According to DFT (r2SCAN), an O atom (neighbours Ga at 2.04 Å (which has 5 O), In at 2.08 Å (5 O), In at 2.09 Å (5 O), Zn at 2.26 Å (5 O); 2.48 Å from the defect) at interstitial H (charge -1; as H on metal; nearest metals Zn at 1.6 Å, Ga at 1.8 Å, Ga at 2.7 Å, In at 3.1 Å and Ga at 3.3 Å) in amorphous InGaZnO4 (remark: not checked against measurements; a learned potential made the glass; usually not the lowest form at this charge; without the cell's charged background, about 0.2 eV higher per unit of positive charge; with the core hole its sign may differ) has an initial-state O 1s binding-energy shift (relative to its element's mean in the defect-free film) of -0.14 eV and an initial-state O 1s binding-energy shift (relative to the same atom without the defect) of -0.95 eV.